Calculated properties

PBEsol predicts that LiZrCoPb (P42/mmc) has a magnetic moment of 0.1 μB per atom.
TM gives ZrRuOsAl (F-43m) a volume of 15 Å³ per atom.
PET-OMat-S (machine-learned potential) gives Hf4NbMoN6 (Amm2) a shear modulus (Hill average) of 147.1 GPa, a Young's modulus (Hill average) of 374.6 GPa, a Poisson's ratio (Hill average) of 0.273, a longitudinal speed of sound in a polycrystal of 6.233 km/s, a transverse speed of sound in a polycrystal of 3.482 km/s and an elastic Debye temperature of 515.0 K.
r2SCANh predicts that Hg2SSe (P3m1) has a theoretical band gap of 0.2 eV.
PBEsol gives Al$_6$N$_5$As (R3, no. 146) ((0001)-plane biaxial strain: +1%, cell clamped out of plane) an electron effective mass of 0.23 electron masses.
PBEsol gives PtS (P42/mmc) an electron effective mass of 1.10 electron masses.
HSE06 predicts that CdHg3MgSe5 (Imm2) has a theoretical band gap of 0.8 eV.
HSE12s+SOC predicts that Sc$_6$AsP$_2$Sb$_3$ (C2/m, no. 12) has a density of states within about 0.4 eV of the Fermi level of 0.151 states/eV per atom.